Calculated properties

amorphous Si:H (45 at.% H, mass density 2.042 g cm⁻³) by r²SCAN+rVV10 (remark: a learned potential made the glass) -> elastic modulus (E) 71.884 GPa, mean number of nearest neighbours 4.008, avg. bond length 2.316 Å, formation energy 0.200 eV/atom, calculated pressure 5.511 GPa
amorphous zinc indium tin oxide (Zn<sub>0.63</sub>In<sub>0.26</sub>Sn<sub>0.11</sub>O<sub>1.24</sub>) by r²SCAN+rVV10 (remark: a learned potential made the glass) -> κ<sub>min</sub> (Cahill-Pohl, 300 K) 0.93 W/mK, high-temperature amorphous limit of thermal conductivity (Cahill–Pohl) 1.0 W/mK, longitudinal speed of sound 5.13 km s⁻¹, S-wave velocity 2.50 km s⁻¹
amorphous hafnium-silicon-oxygen (16.7 at.% Hf, 16.7 at.% Si and 66.7 at.% O), Sb<sub>Hf</sub> by HSE06 (remark: this method missed its lab check; a learned potential made the glass) -> SD of vertical charge transition level from E<sub>VBM</sub> across defect sites (q: +1 → 0) 0.26 eV, SD of vertical charge transition level from E<sub>VBM</sub> across defect sites (q: 0 → +1) 0.29 eV, SD of vertical charge transition level from E<sub>VBM</sub> across defect sites (q: 0 → -1) 0.27 eV, SD of vertical charge transition level from E<sub>VBM</sub> across defect sites (q: -1 → 0) 0.23 eV
amorphous Zr44Ge37Hf19 oxide by r²SCAN with HSE06's shift (remark: a learned potential made the glass) -> theoretical band gap energy by the Tauc method 5.250 eV, n at 633 nm 1.997